DFT results

crystal; case; theory; remark; result
SiH3SiHSiH3* → SiH3SiH* + SiH3* on Co/Si-terminated CoSi2(110); -; harmonic transition-state theory on r2SCAN+rVV10//rev-vdW-DF2; "the same calculation in rev-vdW-DF2 missed its lab check on barriers; the barrier may be far too high, as the path may not begin at the reactant's lowest pose; no saddle, as the path falls straight to the products"; log10 of the reverse rate coefficient in s⁻¹ per surface site at 300 °C, for unit coverages of the reacting species 2.1
Al(C2H5)3I* + ScI2* → Al(C2H5)2I* + Sc(C2H5)I2* on Al3Sc(111) (Al/Sc termination); -; harmonic transition-state theory on optB88-vdW//rev-vdW-DF2; "the same calculation in rev-vdW-DF2 missed its lab check on barriers; an adsorbate has partly split; the saddle is only one stage's, and another may be higher; DFT didn't follow the whole path"; log10 of the reverse rate coefficient in s⁻¹ per surface site at 300 °C, for unit coverages of the reacting species 2.6
Cl scission step SiCl3OC(CH3)(CHC(CH3)(O))* → SiCl2OC(CH3)(CHC(CH3)(O))* + Cl* on the Co/Si termination of CoSi(100); -; harmonic transition-state theory on rev-vdW-DF2; this method missed its lab check on barriers; "log10 of the reverse rate coefficient in s⁻¹ per surface site at 300 °C, for unit coverages of the reacting species -3.3; log10 of the reaction probability per incident gas molecule at 300 °C 0.0"
loss of the CH3NC(CH3)NCH2 ligand from adsorbed Rh(CH3NC(CH3)NCH2)(CO)2, giving Rh(CO)2* + CH3NC(CH3)NCH2*, on Rh(111); -; harmonic transition-state theory on RPBE//rev-vdW-DF2; -; log10 of the reverse rate coefficient in s⁻¹ per surface site at 300 °C, for unit coverages of the reacting species 7.7
dissociation of adsorbed SiH(CH3)3 into adsorbed Si(CH3)3 and H on Ru(0001); -; harmonic transition-state theory on RPBE//rev-vdW-DF2; "it probably has a faster way to split; the saddle is mainly another motion than the bond's breaking"; "log10 of the reverse rate coefficient in s⁻¹ per surface site at 300 °C, for unit coverages of the reacting species 7.5; log10 of the reaction probability per incident gas molecule at 300 °C -5.7"
NO* → N* + O* on the Si-terminated PtSi(011) surface (b < a < c setting); -; harmonic transition-state theory on optB88-vdW//rev-vdW-DF2; "the same calculation in rev-vdW-DF2 missed its lab check on barriers; the surface itself rearranges"; log10 of the reverse rate coefficient in s⁻¹ per surface site at 300 °C, for unit coverages of the reacting species -6.3
formation of SiI2* and an adsorbed chlorine atom from SiClI2* on silicon-terminated C49-type TiSi2(021) (Miller indices for a < c < b); -; harmonic transition-state theory on r2SCAN+rVV10//rev-vdW-DF2; "the same calculation in rev-vdW-DF2 missed its lab check on barriers; an adsorbate has partly split; the barrier may be far too high, as the path may not begin at the reactant's lowest pose"; log10 of the reverse rate coefficient in s⁻¹ per surface site at 300 °C, for unit coverages of the reacting species 1.9
reaction Mo((CH3)3CN)2(N(CH3)2)2(NH)* + H* → Mo((CH3)3CN)2(N(CH3)2)(NH)* + HN(CH3)2* on Mo/N-terminated β-Mo2N(001); -; harmonic transition-state theory on rev-vdW-DF2; "this method missed its lab check on barriers; the program warned about an electronic state"; log10 of the reverse rate coefficient in s⁻¹ per surface site at 300 °C, for unit coverages of the reacting species -13.9
surface reaction Al(CH3CH(CH2)CH3)3(ads) + CuI(ads) → Al(CH3CH(CH2)CH3)3I(ads) + Cu(ads) on θ-CuAl2(001) with Al termination; -; harmonic transition-state theory on rev-vdW-DF2; "this method missed its lab check on barriers; the surface itself rearranges; only an estimate, as no saddle converged; further bonds break past the saddle"; log10 of the reverse rate coefficient in s⁻¹ per surface site at 300 °C, for unit coverages of the reacting species 0.7
splitting of surface-bound N2H4 into 2 surface-bound NH2 fragments on the (111) face of iridium already carrying 7.8 NH per square nanometer; 1.03 nm² surface supercell; harmonic transition-state theory on r2SCAN+rVV10//rev-vdW-DF2; "the same calculation in rev-vdW-DF2 missed its lab check on clean surfaces' barriers; the barrier may be too high, as the path starts above the reactants' lowest state; the layer rearranges into a higher form than its reference, and a lower one may exist"; log10 of the reverse rate coefficient in s⁻¹ per surface site at 300 °C, for unit coverages of the reacting species -0.5
reaction NbCp(CO)4* + H* → Nb(CO)4* + CpH* on Si-terminated NbSi2(10-12); -; harmonic transition-state theory on rev-vdW-DF2; "this method missed its lab check on barriers; the surface itself rearranges; the saddle is only one stage's, and another may be higher; the barrier may be far too high, as the path may not begin at the reactant's lowest pose; DFT didn't follow the whole path"; log10 of the reverse rate coefficient in s⁻¹ per surface site at 300 °C, for unit coverages of the reacting species -7.3
dissociation of adsorbed AlBr3 into adsorbed AlBr2 and Br on Mo(110); -; harmonic transition-state theory on r2SCAN+rVV10//rev-vdW-DF2; "the same calculation in rev-vdW-DF2 missed its lab check on barriers; the barrier may be too low, as DFT didn't follow the whole path; no saddle, as the path falls straight to the products; a reactant or product has no intact minimum"; log10 of the reverse rate coefficient in s⁻¹ per surface site at 300 °C, for unit coverages of the reacting species 8.7
NH(ads) + O(ads) → OH(ads) + N(ads) on Si-terminated tetragonal WSi2(112); -; harmonic transition-state theory on r2SCAN+rVV10//rev-vdW-DF2; the same calculation in rev-vdW-DF2 missed its lab check on barriers; log10 of the reverse rate coefficient in s⁻¹ per surface site at 300 °C, for unit coverages of the reacting species 6.5
reaction H2O* + O* → 2 OH* on Sc/Si-terminated ScSi(010) (axes c < a < b); -; harmonic transition-state theory on RPBE//rev-vdW-DF2; -; log10 of the reverse rate coefficient in s⁻¹ per surface site at 300 °C, for unit coverages of the reacting species 3.8
reaction CN* → C* + N* on Si-terminated hexagonal MoSi2(10-11); -; harmonic transition-state theory on RPBE//rev-vdW-DF2; a much lower path may exist; log10 of the reverse rate coefficient in s⁻¹ per surface site at 300 °C, for unit coverages of the reacting species -3.3
surface step Ni(NO)(ads) → Ni(ads) + NO(ads) on NiSi2(111) with Si termination; -; harmonic transition-state theory on r2SCAN+rVV10//rev-vdW-DF2; "the same calculation in rev-vdW-DF2 missed its lab check on barriers; the surface itself rearranges; a lower minimum than the products' lies just after the saddle"; log10 of the reverse rate coefficient in s⁻¹ per surface site at 300 °C, for unit coverages of the reacting species 7.0
the reaction Al(CH3)3Br* → Al(CH3)3* + Br* on W(110); -; harmonic transition-state theory on optB88-vdW//rev-vdW-DF2; "the same calculation in rev-vdW-DF2 missed its lab check on barriers; no saddle, as the path falls straight to the products; further bonds break past the saddle"; log10 of the reverse rate coefficient in s⁻¹ per surface site at 300 °C, for unit coverages of the reacting species 12.3
Co(C2H4)Cl* → CoCl* + C2H4* on Al/Co-terminated CoAl(110); -; harmonic transition-state theory on optB88-vdW//rev-vdW-DF2; "the same calculation in rev-vdW-DF2 missed its lab check on barriers; the program warned about an electronic state"; log10 of the reverse rate coefficient in s⁻¹ per surface site at 300 °C, for unit coverages of the reacting species 5.7
N,N'-dimethylacetamidinate (Me-amd) dissociation Al(Me-amd)Cl2* → AlCl2* + Me-amd* on Al/Ir-terminated IrAl(110); Me-amd: N,N'-dimethylacetamidinate; harmonic transition-state theory on optB88-vdW//rev-vdW-DF2; "the same calculation in rev-vdW-DF2 missed its lab check on barriers; a lower minimum than the products' lies just after the saddle"; log10 of the reverse rate coefficient in s⁻¹ per surface site at 300 °C, for unit coverages of the reacting species 13.1
the reaction SiFN(CH3)2* → N(CH3)2* + SiF* on Si-terminated MnP-type RhSi(011) (axes b < a < c); -; harmonic transition-state theory on optB88-vdW//rev-vdW-DF2; "the same calculation in rev-vdW-DF2 missed its lab check on barriers; a lower minimum than the products' lies just after the saddle"; log10 of the reverse rate coefficient in s⁻¹ per surface site at 300 °C, for unit coverages of the reacting species 11.3
reaction Si2H6* → SiH3SiH2* + H* on Si-terminated ZrSi2(021) (axes c < a < b); -; harmonic transition-state theory on rev-vdW-DF2; this method missed its lab check on barriers; "log10 of the reverse rate coefficient in s⁻¹ per surface site at 300 °C, for unit coverages of the reacting species 0.8; log10 of the reaction probability per incident gas molecule at 300 °C -0.2"
the reaction CH3NCH* → CH2NCH* + H* on Si-terminated TaSi2(10-12); -; harmonic transition-state theory on rev-vdW-DF2; "this method missed its lab check on barriers; the surface itself rearranges"; log10 of the reverse rate coefficient in s⁻¹ per surface site at 300 °C, for unit coverages of the reacting species 2.4
SiCl3I* → SiCl2I* + Cl* on Ni/Si-terminated NiSi(111); -; harmonic transition-state theory on RPBE//rev-vdW-DF2; -; "log10 of the reverse rate coefficient in s⁻¹ per surface site at 300 °C, for unit coverages of the reacting species -6.2; log10 of the reaction probability per incident gas molecule at 300 °C -13.8"
surface reaction Al(CH3CH(CH2)CH3)2(ads) + RhCl(CO)2(ads) → Al(CH3CH(CH2)CH3)2Cl(ads) + Rh(CO)2(ads) on Al/Rh-terminated RhAl(110); -; harmonic transition-state theory on optB88-vdW//rev-vdW-DF2; "the same calculation in rev-vdW-DF2 missed its lab check on barriers; an adsorbate has partly split"; log10 of the reverse rate coefficient in s⁻¹ per surface site at 300 °C, for unit coverages of the reacting species 2.8